bare Co(0001) surface, ordered monolayer of the phosphonic acid C18H39O3P (R-PO(OH)2 → RPO3* + H2, R = octadecyl), areal density 3.81 nm⁻², 1-molecule supercell by optB88-vdW on rev-vdW-DF2 geometries (remark: not checked against measurements; noisy by about 0.05 eV) → WF of the uncoated surface 5.23 eV
TiSi2 (titanium disilicide) in Cmcm, #63, P in an interstitial position (P_i), most stable site, P takes a site of Si and pushes that atom out, P next to 2 Si and 6 Ti, host Si displaced off the lattice sites by r²SCAN → lowest of the three local vibrational mode energies of P (host atoms fixed) 32 meV, P vibrational energy ħω (middle of three modes, frozen host lattice) 35 meV, highest P vibrational frequency ħω in the rigid-lattice approximation 40 meV
gas-phase protolysis Ni(CH2CHCH2)Cp + CH3C(O)OH → Ni(CH3C(O)O)Cp + CH3CHCH2 by r²SCAN-D4//ωB97X-D3(BJ) (remark: the same calculation in ωB97M-V missed its lab check on activation energies) → TS enthalpy relative to isolated reactants (triplet surface, T = 298 K) 37.5 kJ mol⁻¹
elementary step *MoCl4 → *MoCl3 + *Cl on tetragonal-phase MoSi2(110) with mixed Mo/Si termination by RPBE//rev-vdW-DF2 → activation barrier relative to the adsorbed reactant 0.57 eV, ETS − E(gas-phase reactant) -2.51 eV
one O atom on free-standing monolayer h-BN with a four-atom hole (one B and its three neighbours), atom at the site where it lands by r²SCAN+rVV10 → absolute height relative to the sheet midplane 0.01 Å, Bader charge q on the O atom -1.61 e, on-site magnetic moment of O within the PAW radius 0.00 μ_B, d_min(guest O–sheet B) 1.37 Å, largest atomic shift in the 2D host lattice 0.22 Å, total magnetic moment 0.00 μ_B
Sn-doped tetragonal ZrO2 (P42/nmc) with 6.25% of the cation sites substituted, polar-phase (111) in-plane lattice, ε∥ = -2%, this phase in its lowest-energy epitaxial orientation, single quasirandom Zr30Sn2O64 supercell by GGA-PBEsol (remark: not checked against measurements; the tetragonal cell is distorted, and is tetragonal only on average) → short lattice constant of the pseudocubic cell 5.139 Å, middle pseudocubic lattice parameter 5.146 Å, longest pseudocubic lattice constant 5.248 Å
gaseous Fe2(CO)6(Se2), derived from the crystal (space group P-1, 2 formula units per primitive cell) by rev-vdW-DF2 → molecular dipole moment 2.84 D, smallest harmonic vibrational wavenumber ν̃_min 20 cm^-1, average length of the Fe–C bonds 1.765 Å, average length of the Fe–Se bonds 2.378 Å, mean ligand-bridged Fe–Fe distance 2.575 Å
gas-phase dissociative electron attachment e⁻ + WO2(OtBu)2 → WO2(OtBu)⁻ + OtBu by PBE0-D3(BJ)//ωB97X-D3(BJ) (remark: not checked against measurements) → 0 K thermochemical limit for the reaction 2.83 eV
amorphous In-Ga-O with In:Ga = 1:1, O atom (bonded to 2 In and 1 Ga; 3.08 Å from the defect) at interstitial H (charge +1; as a hydroxyl; nearest metals Ga at 2.4 Å, In at 2.6 Å, In at 2.6 Å, In at 2.7 Å and In at 2.9 Å) by HSE06 on r²SCAN geometries (remark: such values missed their lab check; a learned potential made the glass) → ¹⁷O NMR quadrupolar coupling parameter C_Q 6.29 MHz
Si2N2O (amorphous, surface groups per nm²: 1.7 NH2, 3.4 OH, 3.4 NH), etch step (*N)(*O)2SiF + HF(g) + H2O(g) → (*N)(*O)SiF2 + *OH + H2O(g) (HF breaking the Si-O back bond, with H2O as the proton's relay), at the reacting Si, whose initial neighbours F, O, O and N sit at 1.59, 1.62, 1.62 and 1.70 Å, with cleavage of the 1.62 Å bond, lateral cell area 1.18 nm² by r²SCAN+rVV10 (remark: not checked against measurements; its edge-sharing tetrahedra may be unusually reactive; one patch of a glass that a learned potential made; one site of one small amorphous model; the surface is metastable, as it has a lower form) → overall reaction energy (isolated reactants to isolated products) -0.23 eV, ΔE (separated reactants → adsorbed products) -0.86 eV
the first transition state in the aqueous cleavage of the Si-N bond of Si(NH2)2(OH)-NHSiH3 (a cluster model of silicon nitride) by H3PO4, 6 further explicit waters, etchant at 1 mol/L, associative path; at this point: Si-O forms by ωB97M-V/SMD//B3LYP-D4 → WBI of the Si–N bond to the leaving group 0.82, intrinsic atomic orbital partial charge on the central silicon atom 1.80 e, q_IAO(leaving N) -1.18 e, WBI(Si–O, forming) 0.18
a-InGaZnO4 terminated by OH at an areal density of 6.9 nm⁻², band of the Mo-O stretch of O bonded to Mo (one mode per cell) at the reacting site after the step O-MoO2Cl* + H2O → O-MoO2(OH)* + HCl (earlier: MoO2Cl2 binds at O-H and loses Cl as HCl), computational cell 1.2 nm² in area by rev-vdW-DF2 (remark: not checked against measurements; one small patch, and a learned potential made the glass; the product may have lower forms) → IR intensity per cell with the field normal to the surface 9.7 km/mol
solid MgF2 in P42/mnm, etch reaction MgF2(s) + 2 iPrOH(g) → Mg(OiPr)2(g) + 2 HF(g) by ωB97M-V//r²SCAN+rVV10 (remark: only r2SCAN+rVV10 has a lab check's verdict) → energy change of the overall reaction per etched atom 5.49 eV
reaction N2H4* → 2 NH2* on Ru(0001) precovered with 3.1 Me-amd per nm², 1.59 nm² cell, Me-amd: N,N'-dimethylacetamidinate by RPBE//rev-vdW-DF2 → transition-state energy relative to the separately adsorbed products 2.71 eV
one Sb adatom on a bare (001)-oriented surface of the tetragonal W2N polymorph with the β-Mo2N crystal structure by RPBE (remark: the same calculation in r2SCAN+rVV10 missed its lab check on barriers; the surface is metastable, as it has a lower form) → adatom migration barrier for hopping in the most favorable direction 1.672 eV
regular Al-O bond near the interface of Al2SiO5 on GaN(0001), 1.1 Å into the amorphous Al2SiO5 from interface 2, the N face, (000-1), of GaN against Al2SiO5, total charge 0, reaction: Al-O + H2 → Al-H + H-O by r²SCAN+rVV10 (remark: one path at one site in one model; the bonds that change differ from those named; not checked against measurements) → activation barrier in the forward direction 1.28 eV
zinc blende Si0.5Ge0.5, Si-site Ta (TaSi), an ordered alloy, charge 0, spin 1/2, about D2d symmetry, nucleus: Si with 4 Ge at 2.40 Å, 3.95 Å from the atom with the most spin, mean of 4 alike by HSE → integrated spin magnetization in the atom's Voronoi volume -0.001 electrons, Np↑ − Np↓ in the atom's PAW sphere -0.001 electrons
S-doped 2H-MoTe2 (P63/mmc) with 1% of Te sites substituted (2.6×10²⁰ cm⁻³), periodically doped bulk layered solid, neutral dopants, cell held at the pristine r2SCAN+rVV10 size and shape, no spin-orbit interaction by r²SCAN on r²SCAN+rVV10 geometries (remark: not checked against measurements) → energy of the conduction valley at K relative to the band edge in the undoped host 0.138 eV, doping-induced change in the K conduction-valley energy relative to the CBM -0.018 eV, energy separation of the K valence valley below the VBM in the pristine host 0.071 eV, doping-induced change in the depth of the K valence valley below the VBM 0.014 eV
HfSiO4 in I41/amd, La on Hf's site next to Si on Hf's site, charge -2, spin 1/2, about C1 symmetry, nucleus: La with 8 O at 2.29 to 2.46 Å, part of the defect, 3.29 Å from the atom with the most spin by PBEsol on HSE06 geometries (remark: the isotropic part lacks core polarization) → isotropic HFCC for lanthanum-139 8.40 MHz, axial component T of the ¹³⁹La A-tensor (A∥ = a_iso + 2T) 0.99 MHz
wurtzite indium mononitride in P6_3mc, #186, N vacancy, direction-averaged, defect charge +1, carrier-phonon scattering not included by PBEsol (partly with r²SCAN force constants) + T-matrix and Boltzmann transport (remark: the same calculation in r2SCAN missed its lab check on dopants that give free carriers; the defect's scattering is probably a little low; the host's gap nearly or wholly closes in this functional; a lower structure may have been missed; this charge state may not be the stable one) → defect concentration giving ΔκL/κL,0 = −10% at 300 K 2.4e+18 cm^-3, defect concentration giving ΔκL/κL,0 = −50% at 300 K 3.8e+19 cm^-3
HfO2 (hafnium(IV) oxide) in Pca2_1, #29, Al–Al complex (AlHf–AlHf), charge -1, spin 1/2, about C1 symmetry, nucleus: Al with 5 O at 1.87 to 2.18 Å, part of the defect, 2.73 Å from the atom with the most spin by DD-PBE0 on HSE06 geometries (remark: this charge is never the stable one; the electron may be partly the host's own) → ²⁷Al nuclear quadrupole coupling constant (NQCC) 6.49 MHz, integrated spin magnetization in the atom's Voronoi volume -0.001 electrons
a-SiO2 carrying 2.1 trimethylsilyloxy groups and 2.1 OH per square nanometre, F atom (in C2HF3O2; bonded to C; one of 3 alike) of reacted CF3COOH (turned into C3H4F3O2 (with CH3 from the slab, on Si)), θ = 0.69 nm⁻² by r²SCAN+rVV10 (remark: one small patch, and a learned potential made the glass; the surface is metastable, as it has a lower form; other products may be lower) → r(F-C) 1.34 Å, height relative to the topmost heavy atom of the surface before adsorption 2.1 Å
amorphous In-Ga-Zn-O (In:Ga:Zn = 3:1:1), O atom (bonded to 4 In; 3.02 Å from the defect) at an O vacancy (charge +2; the missing O was bonded to 1 In, 1 Ga and 1 Zn; nearest metals In at 2.1 Å, Ga at 2.1 Å, Zn at 2.4 Å, In at 3.2 Å and Ga at 3.3 Å) by r²SCAN (remark: such values missed their lab check; a learned potential made the glass) → ¹⁷O NMR quadrupolar coupling parameter C_Q 3.23 MHz, quadrupolar asymmetry 0.87
gas-phase dissociative ionization e⁻ + SiF4(NHMe2) → SiF3(NHMe2) + F⁺ + 2 e⁻ by CCSD(T)//ωB97X-D3(BJ) (remark: not checked against measurements) → 0 K thermochemical limit for the reaction 24.23 eV
first transition state in the aqueous cleavage of the Si-O bond of Si(CH3)(OH)2-OH (a cluster model of a low-k organosilicate) by OH⁻, 3 further explicit waters, etchant at 1 mol/L, associative path; at this point: Si-O forms by B3LYP-D4/C-PCM → r(Si–O_leaving) 1.672 Å, magnitude of the imaginary vibrational frequency 167 cm^-1, length of the forming Si–O bond 2.386 Å, forming bond–leaving group bond angle 80 degrees
vapor-phase ligand metathesis of AlH(C2H5)2 with SiH4 giving AlH2(C2H5) and SiH3CH2CH3 by transition-state theory with Eckart tunneling on r²SCAN-D4//ωB97X-D3(BJ) (remark: not checked against measurements) → common logarithm of the high-pressure limiting rate coefficient in cm³ molecule⁻¹ s⁻¹ at 100 °C -25.1, common logarithm of the high-pressure limiting rate coefficient in cm³ molecule⁻¹ s⁻¹ at 200 °C -22.8, common logarithm of the high-pressure limiting rate coefficient in cm³ molecule⁻¹ s⁻¹ at 300 °C -21.2, common logarithm of the high-pressure limiting rate coefficient in cm³ molecule⁻¹ s⁻¹ at 400 °C -20.1
monoclinic ZrO2 in P21/c, Mg on Zr's site, net spin 2 μB at charge +2 and 1 μB at charge +1 by HSE (remark: the same atoms are lower as another defect; the host itself traps this carrier about as well) → (2+/1+) defect level above the top of the valence band 0.27 eV, (2+/1+) defect level below the bottom of the conduction band 5.02 eV
beta-Ga2O3 (010) (clean surface), C atom (in C3H9Si; bonded to 3 H and Si; one of 3 alike) of reacted SiHMe3 (split into C3H9Si (on O) and H (on Ga)), θ = 0.73 nm⁻² by HSE06 ΔSCF on r²SCAN+rVV10 geometries (remark: not checked against measurements; the surface is metastable, as it has a lower form; other products may be lower) → core-level C 1s binding-energy shift (relative to C bonded to 3 H and Si in gaseous SiHMe3) -0.15 eV
oxygen vacancy in amorphous indium–yttrium oxide (In:Y atomic ratio 5:1), sample size 11 (sites that can act as electron traps), Fermi level at EC by DD-PBE0 (remark: a learned potential made the glass; not checked against measurements) → proportion of sites with a stable charge of +2 55 %, proportion of sites with a stable charge of 0 45 %
a single Zn adatom on monolayer h-BN, unreacted with the surface by HSE06+D3(BJ)//r²SCAN+rVV10 (remark: the same calculation in r2SCAN+rVV10 missed its lab check) → adsorption energy relative to the isolated gas-phase atom (positive = exothermic) 0.23 eV
zinc blende gallium monoarsenide, Ga-site Re (ReGa), charge 0, atom: As with 1 Re at 2.40 Å and 3 Ga at 2.48 Å, 2.4 Å from the defect by r²SCAN ΔSCF (remark: such values missed their lab check; one k-point can split like atoms by about 0.3 eV) → As 3d core-level shift (CLS) referenced to the ideal bulk crystal -0.08 eV, initial-state As 3d binding-energy shift with respect to the pristine crystal -0.03 eV, final-state relaxation contribution to the As 3d BE shift from the perfect-lattice value -0.05 eV
second intermediate in the aqueous cleavage of the Ge-Ge bond of Ge(GeH3)(OH)2-GeH3 (a cluster model of germanium) by OH⁻, 2 further explicit waters, etchant at 1 mol/L, associative path; at this point: with the bond broken and a new group on the center by ωB97M-V/SMD//B3LYP-D4 → intrinsic atomic orbital partial charge on the central germanium atom 1.34 e, q_IAO(leaving Ge) -0.39 e